Simulation summary

| Compound | Case | Method | Remark | Result |
|---|---|---|---|---|
| α-cristobalite SiO2(101) with 4.9 single silanols per nm² | O atom (in C2H6InO3; bonded to O and In; accepting an H bond from O) of the adsorbed product of the step O-InMe2* + O3 → O-InMe(OOOMe)* (earlier: InMe3 binds at O-H and loses Me as CH4), coverage 0.61 per nm² | HSE06 ΔSCF on r²SCAN+rVV10 geometries | not checked against measurements; the product may have lower forms | O 1s binding energy shift relative to O bonded to O in gas-phase O3 -3.76 eV |
| a-InGaZnO4 cooled at a rate of 3 × 10¹² K/s | O atom (neighbours Ga at 1.91 Å (which has 5 O), In at 2.07 Å (5 O), In at 2.12 Å (5 O); 2.42 Å from the defect) at an O vacancy (charge +2; the missing O was bonded to 3 In and 1 Zn; nearest metals In at 2.2 Å, In at 2.3 Å, In at 2.6 Å, Zn at 2.7 Å and Ga at 3.1 Å) | LAK ΔSCF on r²SCAN geometries | not checked against measurements; a learned potential made the glass; without the cell's charged background, about 0.2 eV higher per unit of positive charge | oxygen 1s core-level binding energy minus its mean value in the film without defects 0.12 eV |
| amorphous In-Ga oxide (In:Ga = 1:1) | O atom (neighbours Ga at 1.83 Å (which has 4 O), Ga at 1.92 Å (4 O), In at 2.12 Å (5 O); 3.94 Å from the defect) at an O vacancy (charge +2; the missing O was bonded to 1 In and 2 Ga; nearest metals Ga at 1.7 Å, Ga at 1.8 Å, In at 2.1 Å, Ga at 3.0 Å and Ga at 3.2 Å) | r²SCAN ΔSCF | not checked against measurements; a learned potential made the glass; without the cell's charged background, about 0.2 eV higher per unit of positive charge | oxygen 1s core-level binding energy minus its mean value in the film without defects 0.55 eV |
| amorphous Ga2O3 | O atom (of those within 4 Å) whose 1s level changes most at an O vacancy holding one H (charge -1; with two electrons trapped on metals) | r²SCAN ΔSCF | not checked against measurements; a learned potential made the glass; without the cell's charged background, about 0.2 eV higher per unit of positive charge; some sites include a lasting rearrangement of the glass; most sites are probably less stable than at charge +1 | O 1s BE shift vs. the defect-free film's O mean (average of 12 sites) -0.39 eV; lowest O 1s core-level shift among 12 sites, relative to the mean O 1s binding energy of the defect-free film -1.07 eV; shift in O 1s core-electron binding energy (ΔCEBE) from the O average of the film without defects, maximum of 12 sites 0.50 eV |
| baddeleyite-type HfO2 | Au interstitial defect, charge +1, atom: O with 1 Au at 2.07 Å and 3 Hf at 2.15 to 2.22 Å, 2.1 Å from the defect | PBEsol ΔSCF on r²SCAN geometries | such values missed their lab check | O 1s core-level shift relative to the same site in the perfect crystal 0.74 eV; ΔEB(O 1s) relative to the perfect-crystal O site average 0.51 eV |
| non-crystalline Al2O3 layer over a non-crystalline InGaZn4O7 underlayer | O atom (bonded to 1 Al at 1.78 Å, 1 Ga at 1.84 Å and 1 Zn at 2.03 Å; 3.4 Å from the defect's centre; 1.2 Å into the amorphous InGaZn4O7 from the interface) at an O vacancy with added NH (charge 0; at the interface) in a stack | PBEsol ΔSCF on HSE06 geometries | atoms' shifts narrowly missed their lab check; one small model of the interface; includes a wider rearrangement of the stack; atoms move off their sites | O 1s BE shift (reference: mean peak position inside the amorphous InGaZn4O7, defect absent) -0.15 eV; initial-state (IS) core-level shift ΔEIS of O 1s, with the mean binding energy inside the defect-free amorphous InGaZn4O7 taken as zero -0.80 eV; ΔBE(O 1s), final-state component, w.r.t. avg. BE inside defect-free a-InGaZn4O7 0.65 eV |